With AFQMC on cohesion (against r²SCAN), we obtain for YNbO4 in No. 141 a change in cohesive energy on going from DFT to auxiliary-field QMC of 0.08 eV per atom. Calculations on MoAgAsS in Pmn21 with AFQMC on cohesion (against r²SCAN+rVV10) yield a change in cohesive energy on going from DFT to auxiliary-field QMC of 0.07 eV per atom. With AFQMC on cohesion (against r²SCAN+rVV10), we obtain for rock-salt AgBr a change in cohesive energy on going from DFT to auxiliary-field QMC of -0.12 eV per atom. With AFQMC on cohesion (against r²SCAN), we obtain for LiBe4N3 in Cmcm a change in cohesive energy on going from DFT to auxiliary-field QMC of -0.12 eV per atom. With AFQMC on cohesion (against r²SCAN), we obtain for Al2ZrO5 in No. 2 a change in cohesive energy on going from DFT to auxiliary-field QMC of 0.03 eV per atom. With AFQMC on cohesion (against r²SCAN), we obtain for Na3MoN3 in No. 36 a change in cohesive energy on going from DFT to auxiliary-field QMC of 0.09 eV per atom. With AFQMC on cohesion (against r²SCAN), we obtain for LiAl(SeO4)2 in No. 12 a change in cohesive energy on going from DFT to auxiliary-field QMC of 0.01 eV per atom.